trigonal Al₂YGe₂ (space group No. 164) by DFT (LDA) -> electronic DOS in a window of about ±0.2 eV centered on the Fermi energy 0.311 states/eV per atom
trigonal GePbCSn (space group No. 156) by DFT-r2SCAN -> electronic DOS in a window of about ±0.2 eV centered on the Fermi energy 0.293 states/eV per atom
CuInO2 (space group P4mm) by PBE+U -> electronic DOS in a window of about ±0.2 eV centered on the Fermi energy 0.333 states/eV per atom, mean carrier speed at the Fermi energy 5.155 10⁵ m/s
Al2B2N3Sb (space group Pmm2) by PBE+D3 -> electronic DOS in a window of about ±0.2 eV centered on the Fermi energy 0.098 states/eV per atom
Eu3GaO (space group Pm-3m) by DFT-PBE (remark: doubtful) -> electronic DOS in a window of about ±0.2 eV centered on the Fermi energy 2.006 states/eV per atom, spin polarization P close to the Fermi level 55.73 %
Sr2TiIrS6 (space group I4/m) by DFT-PBE -> electronic DOS in a window of about ±0.2 eV centered on the Fermi energy 0.438 states/eV per atom
AlB2-type niobium diboride, ε_[1-100] = +1.5%, uniaxial by DFT-PBE -> electronic DOS in a window of about ±0.2 eV centered on the Fermi energy 0.337 states/eV per atom, mean carrier speed at the Fermi energy 8.113 10⁵ m/s, strain energy E_s 3.297 meV/atom, tension-positive uniaxial stress 7.372 GPa
HfTaNbSi3 (space group I4mm) by rVV10 -> electronic DOS in a window of about ±0.2 eV centered on the Fermi energy 0.599 states/eV per atom
orthorhombic Sn₂Li₃Ag₃ (space group No. 25) by PBE+SOC (remark: doubtful) -> electronic DOS in a window of about ±0.2 eV centered on the Fermi energy 0.274 states/eV per atom
monoclinic NbTaZr₂Si₄ (space group No. 10), -2% (100) biaxial strain by DFT-r2SCAN -> electronic DOS in a window of about ±0.2 eV centered on the Fermi energy 0.528 states/eV per atom, strain energy E_s 6.886 meV/atom, average in-plane stress (tensile positive) -3.163 GPa
rhombohedral Au₃Be₄Mg (space group No. 146) by DFT-PBE -> electronic DOS in a window of about ±0.2 eV centered on the Fermi energy 0.196 states/eV per atom
rhombohedral Ga₂AsSb (space group No. 160), lattice fixed to that of In₂AsSb by DFT-PBEsol (remark: doubtful) -> electronic DOS in a window of about ±0.2 eV centered on the Fermi energy 0.059 states/eV per atom
SnReS4 (space group P-6m2), +1.5% uniaxial strain along [1-100] by optB88-vdW -> electronic DOS in a window of about ±0.2 eV centered on the Fermi energy 0.355 states/eV per atom
α-stannous oxide, (001) in-plane biaxial strain of -2.25%, no out-of-plane cell relaxation by PBE+D3 -> electronic DOS in a window of about ±0.2 eV centered on the Fermi energy 0.047 states/eV per atom, strain energy E_s 10.02 meV/atom, average in-plane stress (tensile positive) -3.958 GPa
monoclinic NiPdIr₂Ge₄ (space group No. 6) by vdW-DF-cx -> electronic DOS in a window of about ±0.2 eV centered on the Fermi energy 0.249 states/eV per atom
trigonal SnSi₃C₂Ge₂ (space group No. 156) by PBEsol+D3 -> electronic DOS in a window of about ±0.2 eV centered on the Fermi energy 0.157 states/eV per atom